compound & symmetry & functional & mean atomic volume [Å3/atom] \\
\hline
Fe7 In1 O28 P8 & P1 & r²SCAN+U & 11 \\